DFT results

* Mo5 cluster adsorbed on clean GaN(10-10), lowest form found, unreacted with the surface: DFT (PBEsol) (remark: the same calculation in r2SCAN+rVV10 missed its lab check; rests on an intact structure that is metastable against reacting with the surface) detachment energy of one atom to an isolated adatom 2.25 eV, reaction energy for dissociation into adsorbed fragments of 3 and 2 atoms 1.98 eV
* gas-phase dissociative ionization e⁻ + GeMe3Br → GeMe3⁺ + Br + 2 e⁻: CCSD(T)//ωB97X-D3(BJ) (remark: not checked against measurements) 0 K thermochemical threshold energy 10.21 eV
* RhAl [Pm-3m], free-standing 1.94 nm thick (100) film, 13 atomic layers, both faces Al-terminated: RPBE on rescaled r2SCAN geometries (remark: this method missed its lab check on elements' work functions) electron work function 3.89 eV
* monoclinic O2Zr [P21/c], C in an interstitial position, charge +1, spin 1/2, about C1 symmetry, nucleus: O with 1 C at 1.40 Å and 3 Zr at 2.19 to 2.41 Å, 1.4 Å from the atom with the most spin: r2SCAN on HSE06 geometries (remark: this charge is never the stable one; in a test radical the isotropic part was over 25% off the all-electron value) ¹⁷O isotropic hyperfine coupling constant -26.8 MHz, ¹⁷O axial hyperfine parameter b with A∥ = a + 2b -15.0 MHz